Within r2SCAN+rVV10, the reaction N-H* + Al(iBu)3 → N-Al(iBu)2* + isobutane (first ligand exchange) on β-Si3N4(0001) surface with 6.0 NH2/nm² and 6.0 NH/nm² (computational cell spanning 1.50 nm^2) is found to have a ΔZPE (adsorbed reactants → transition state) of -0.10 eV, a ZPE contribution to the barrier height measured from the separated reactants of -0.07 eV, a zero-point correction to the adsorption energy of the unreacted molecule of 0.02 eV and a zero-point energy correction to the reaction energy (separated reactants to separated products) of 0.04 eV.

Within HSE06 ΔSCF, a Ga atom (bonded to 1 O at 1.93 Å and 3 N at 1.93 to 1.95 Å; bonded to the added O; 1.6 Å into the GaN from the interface at the N face (000-1) of GaN) at an N dangling bond (backed by three Ga) with O in place of the N (charge 0; 1.2 Å into the GaN from the interface at the N face (000-1) of GaN) in a stack of Al2O3 on (0001) GaN (remark: atoms' shifts narrowly missed their lab check; one small model of the interface; the glass has partly ordered) is found to have an EB(Ga 2p, with defect) − EB(Ga 2p, same atom without defect) of 0.18 eV.

Within r2SCAN+rVV10 on rescaled r2SCAN geometries, the O interstitial (O_i) in intermetallic PtAl2 in Fm-3m, cubic (P_O2 = 1 bar, solid solution only, compounds not considered) (remark: not checked against measurements; the lowest interstitial has a host atom off its site, which may take a high barrier to reach; in the undisturbed crystal it would dissolve less, bind to vacancies more strongly and perhaps move faster; beyond the dilute limit, so only a formal value) is found to have a log₁₀ solubility of O (O/host atomic ratio) at 100 °C of 29.7, a log₁₀ solubility of O (O/host atomic ratio) at 400 °C of 15.1 and a log₁₀ solubility of O (O/host atomic ratio) at 800 °C of 8.4.

Ag on Al's site in alpha-Al2O3 in R-3c (net spin 1 μB at charge -1 and 0 μB at charge -2) was studied in DFT (r2SCAN) (remark: such values missed their lab check), where its Franck–Condon shift dFC in charge state -1, from the geometry of charge state -2 equals 1.31 eV, its SHR in charge state -1, from the geometry of charge state -2 equals 39, its energy of the effective phonon mode at charge -1, 1D configuration coordinate for the -1/-2 transition equals 26 meV, its Franck–Condon shift dFC in charge state -2, from the geometry of charge state -1 equals 1.41 eV, its SHR in charge state -2, from the geometry of charge state -1 equals 46 and its energy of the effective phonon mode at charge -2, 1D configuration coordinate for the -1/-2 transition equals 24 meV.

Within r2SCAN on HSE06 geometries, Sn on Ga's site next to a vacancy of Ga in wurtzite GaN in P63mc (charge 0, spin 1, about Cs symmetry, nucleus: N with 2 Ga at 1.88 Å and 1 Sn at 1.98 Å, 3.39 Å from the atom with the most spin) is found to have a ¹⁴N NQCC of -2.33 MHz and an atomic spin population (Voronoi partitioning) of 0.046 electrons.

Within optB86b-vdW on r2SCAN geometries, W on Nb's site in NbAl3 in I4/mmm (rich limits set by the pure elements or spontaneous vacancies, ignoring other compounds) (remark: not checked against measurements) is found to have a heat of solution of bulk tungsten at the Nb-rich limit of 1.04 eV and a heat of solution of bulk tungsten at the Al-rich limit of -0.64 eV.

Within RPBE on rescaled PBEsol geometries, a kink in the A step (close-packed, with a square microfacet) on the (111) surface of Co in Fm-3m (unreconstructed, from the vicinal (9 7 13) surface with kinks 6.1 Å apart and terraces 8.2 Å wide) (remark: the same calculation in r2SCAN+rVV10 missed its lab check) is found to have a formation energy per kink of 148 meV, an estimated mean kink–kink distance for noninteracting thermal kinks at T = 25 °C of 40 nm, an estimated mean kink–kink distance for noninteracting thermal kinks at T = 200 °C of 4.9 nm and an estimated mean kink–kink distance for noninteracting thermal kinks at T = 400 °C of 1.8 nm.

Within rev-vdW-DF2, an ordered monolayer of the thiol C18H38S (R-SH → RS* + ½ H2, R = octadecyl) on bare Ti(0001) (4.49 molecules per nm², 1 per cell) (remark: not checked against measurements; r2SCAN+rVV10's magnetism here may be an artefact; without spin, though the layer may be magnetic) is found to have a grafting energy per molecule from the vapour onto the ungrafted surface (favourable when negative) of -4.19 eV and a monolayer formation energy per unit area from the uncoated surface and the gas (negative if favourable) of -18.8 eV/nm².

Within r2SCAN+rVV10, a loss peak (mostly the O-H stretch of OH bonded to Si) in the infrared difference spectrum (after less before, reacting groups only, field normal to the surface, 20 cm-1 line width) of the step O-SiMe3* + MoO2Cl2 → O-MoO2Cl* + SiMe3Cl (earlier: SiMe3(NMe2) binds at O-H and loses NMe2 as HNMe2) on α-cristobalite SiO2(101) with 4.9 single silanols per nm² (1.6 nm² cell) (remark: not checked against measurements; the product may have lower forms) is found to have a loss of infrared intensity per cell, expressed as that of a single line of equal height of 30 km/mol.

An O atom (neighbours Ga at 1.86 Å (which has 4 O), Ga at 1.90 Å (5 O), In at 2.10 Å (6 O)) in amorphous InGaO_x (In/Ga = 1/1) (no defects, quench #7, broadening = 1 eV, energy calibrated to expt. ZnO peak) was studied in LAK with a full core hole on r2SCAN geometries (remark: such values missed their lab check; a learned potential made the glass), where its O K-edge absorption onset at a cross section of 0.25 Mb equals 532.50 eV, its intensity-weighted mean energy of the O K-edge absorption (528–548 eV) equals 538.97 eV, its O K-edge XAS peak position (1st of 2 peaks) equals 534.3 eV and its O K-edge absorption peak energy (2nd of 2 peaks) equals 538.6 eV.

Within ωB97M-V/SMD//B3LYP-D4, the Si–N scission of a water-solvated silicon nitride cluster (Si(OH)F2-NHSiH3) by H3PO4 in combination with the H3O⁺ cation (3 additional explicit water molecules, 1 M preassociated etchant, associative pathway) (remark: this method missed its lab check; ωB97M-V's Si-N barriers are far below those from measured etch rates) is found to have an activation free energy at 25 °C (largest rise from the reactants or any earlier minimum) of 51.3 kJ mol⁻¹ and a log10 of the per-bond transition state theory rate in s⁻¹ at 25 °C with 1 M preformed etchant complex of 3.8.

a lone Ag atom adsorbed on Pt(111) with both in-plane lattice constants expanded by 1.5% was studied in r2SCAN+rVV10 (remark: this method missed its lab check on metal adatoms; the slab's magnetism may be an artefact), where its atomic adsorption energy with respect to the isolated atom (negative means binding) equals -3.085 eV.

The reaction BH3 → BH2* + H* (dissociative adsorption) on clean (111) surface of Cu (0.88 nm² simulation cell) was studied in r2SCAN+rVV10 (remark: not checked against measurements), where its adsorption energy before reaction, E(adsorbed) − E(separated) equals -1.69 eV, its ΔE_rxn from the separated reactants to the product equals -1.25 eV and its reaction energy ΔE, separated reactants → product, at the most favorable site found equals -1.33 eV.

An added As atom (bonded to 1 N at 1.79 Å and 1 O at 1.83 Å with an angle of 101°; 0.1 Å into the amorphous Si3N4 from the interface) at a Si dangling bond (backed by two N and one O) with As in place of the Si (charge -1; spin moment 1 μB; 0.1 Å into the amorphous Si3N4 from the interface) in a stack of SiO2/Si3N4 was studied in hybrid DFT (HSE06) (remark: one small model of the interface), where its net charge on As from ground-state IAO population analysis equals 0.74 e.

CH3O adsorbed on Rh(111) already carrying 3.0 PF3 adsorbates per square nanometre (periodic surface cell of 1.01 square nanometres) was studied in r2SCAN+rVV10//rev-vdW-DF2 (remark: the same calculation in rev-vdW-DF2 missed its lab check on clean surfaces; the slab's lower magnetic state isn't used), where its formation energy relative to CH4(g), H2O(g) and H2(g) equals 0.76 eV and its change in adsorbate binding energy from the clean surface (positive = weakened, negative = strengthened) equals -0.04 eV.

Within r2SCAN with a full core hole, an O atom (neighbours Ga at 1.84 Å (which has 3 O), Zn at 1.98 Å (4 O), Zn at 2.01 Å (4 O), Zn at 2.26 Å (5 O); 2.86 Å from the defect) at an O vacancy (charge 0; the missing O was bonded to 2 Ga and 1 Zn; nearest metals Ga at 1.4 Å, Ga at 1.6 Å, Zn at 1.7 Å, Zn at 3.3 Å and Zn at 3.4 Å) in amorphous GaZnO_x (Ga/Zn = 1/5) (convolved with a 1 eV broadening function, energies calibrated on the observed peak of ZnO) (remark: such values missed their lab check; a learned potential made the glass) is found to have an O K-edge absorption onset at a cross section of 0.25 Mb of 531.97 eV, an intensity-weighted mean energy of the O K-edge absorption (528–548 eV) of 538.60 eV, an O K-edge XAS peak position (1st of 2 peaks) of 534.8 eV and an O K-edge absorption peak energy (2nd of 2 peaks) of 538.5 eV.